Calculated properties

compound & space group & functional & incompressibility [GPa] \\
\hline
monoclinic Cd$_2$HgSeTe$_2$ & Cm, #8 & PET-OMat-S (machine-learned potential) & 36 \\
MgTaPt6 & Cmmm & PBEsol & 247 \\